Computed values

| formula | symmetry | system | functional | mean NN distance [Å] | thickness excluding van der Waals radii [Å] | average interlayer spacing [Å] |
|---|---|---|---|---|---|---|
| Hf<sub>2</sub>TiS<sub>6</sub> | C2/m, no. 12 | free-standing 2D crystal, 2 layers | PBE+D3(BJ) | 2.473 | 8.707 | 5.721 |